According to r²SCAN+rVV10//rev-vdW-DF2, CHCHCHCH(CH)O* + O* -> CHCHCHCH(C)O* + OH* on Mo (111) (remark: the same calculation in rev-vdW-DF2 missed its lab check) has an activation energy relative to the separately adsorbed reactants of 1.10 eV. At the optB88-vdW//rev-vdW-DF2 level, the reaction Ir(MeCp)(chd)* + O* → Ir(cyclo[C(CH2)CHCHCHCH])(chd)* + OH* on Ir(211) (chd: 1,3-cyclohexadiene) (remark: the same calculation in rev-vdW-DF2 missed its lab check) shows an activation energy relative to the separately adsorbed reactants of 2.23 eV. According to rev-vdW-DF2, CH3CH* + O* -> CH2CH* + OH* on Co (0001) (remark: this method missed its lab check) has an activation energy relative to the separately adsorbed reactants of 1.19 eV. At the rev-vdW-DF2 level, the reaction CH3* + O* → CH2* + OH* on Cu(111) (remark: this method missed its lab check) shows an activation energy relative to the separately adsorbed reactants of 1.13 eV. According to optB88-vdW//rev-vdW-DF2, the formation of Ru(CH3C(O)CHC(CH2)O)(acac)* and OH* from Ru(acac)2* and O* on Ru(10-11) (acac: acetylacetonate) (remark: the same calculation in rev-vdW-DF2 missed its lab check) has an activation energy relative to the separately adsorbed reactants of 1.04 eV. At the rev-vdW-DF2 level, the reaction WOCl4* + Si* → WOCl3* + SiCl* on W(110) (remark: this method missed its lab check; the barrier may be far too high, as the path may not begin at the reactant's lowest pose) shows an activation energy relative to the separately adsorbed reactants of 0.77 eV. At the optB88-vdW//rev-vdW-DF2 level, the reaction TiCpCl3* + SiI3* → TiCpCl2* + SiClI3* on Si-terminated TiSi(210) (axes b < c < a) (remark: the same calculation in rev-vdW-DF2 missed its lab check; an adsorbate has partly split; a lower path, on which other bonds change too, may exist; a much lower path may exist; further bonds break past the saddle) shows an activation energy relative to the separately adsorbed reactants of 1.21 eV. At the r²SCAN+rVV10//rev-vdW-DF2 level, the reaction SiH4* + Cl* → SiH3* + HCl* on Si-terminated C54-TiSi2(111) precovered with 7.3 Cl per nm² (in-plane cell area 1.36 nm²) (remark: the same calculation in rev-vdW-DF2 missed its lab check on clean surfaces' barriers; the surface itself rearranges; the layer rearranges into a lower form than its reference; an adsorbed state may be short-lived; the layer has a lower arrangement that the search missed; the layer rearranges into a higher form than its reference, and a lower one may exist; may include a further rebuilding of the surface; a lower path may have been missed) shows an activation energy relative to the separately adsorbed reactants of 1.66 eV and an E_a,rev (from separately adsorbed products) of 1.11 eV. According to optB88-vdW//rev-vdW-DF2, the reaction CHNC(CH3)NC* + O* → CNC(CH3)NC* + OH* on Rh(111) (remark: the same calculation in rev-vdW-DF2 missed its lab check) has an activation energy relative to the separately adsorbed reactants of 1.54 eV. At the r²SCAN+rVV10//rev-vdW-DF2 level, the reaction of adsorbed Si2H6 with adsorbed Cl to form adsorbed SiH3SiH2 and adsorbed HCl on the Si-terminated (10-12) facet of NbSi2 (remark: the same calculation in rev-vdW-DF2 missed its lab check) shows an activation energy relative to the separately adsorbed reactants of 1.38 eV. According to RPBE//rev-vdW-DF2, the surface reaction NiCl* + H* = Ni* + HCl* on the Ni/Si-terminated (111) facet of NiSi has an activation energy relative to the separately adsorbed reactants of 2.14 eV. At the optB88-vdW//rev-vdW-DF2 level, the reaction ScBr3* + AlH2* → AlH2Br* + ScBr2* on Al/Sc-terminated Al3Sc(111) (remark: the same calculation in rev-vdW-DF2 missed its lab check) shows an activation energy relative to the separately adsorbed reactants of 1.54 eV. According to optB88-vdW//rev-vdW-DF2, CH3N(C)CH2CNCH2* + O* -> CH3N(C)CH2CNCH* + OH* on Ni (111) (remark: the same calculation in rev-vdW-DF2 missed its lab check) has an activation energy relative to the separately adsorbed reactants of 1.48 eV. According to optB88-vdW//rev-vdW-DF2, the reaction Zr(N(CH3)2)4* + H* → Zr(N(CH3)2)3* + HN(CH3)2* on Si-terminated ZrSi2(021) (axes c < a < b) (remark: the same calculation in rev-vdW-DF2 missed its lab check; the saddle is only one stage's, and another may be higher; a much lower path may exist; DFT didn't follow the whole path) has an activation energy relative to the separately adsorbed reactants of 1.39 eV. At the optB88-vdW//rev-vdW-DF2 level, *RuCl4 + *AlCl3 → *AlCl4 + *RuCl3 on Al-terminated RuAl(100) (remark: the same calculation in rev-vdW-DF2 missed its lab check; close to its periodic image, so may depend on the cell's size) shows an activation energy relative to the separately adsorbed reactants of 1.08 eV. According to rev-vdW-DF2, the reaction Ti(N(CH3)2)3(Cp)* + H* → Ti(N(CH3)2)2(Cp)* + HN(CH3)2* on Al-terminated Al3Ti(110) (remark: this method missed its lab check; a lower path, on which other bonds change too, may exist; only an estimate, as no saddle converged) has an activation energy relative to the separately adsorbed reactants of 1.33 eV.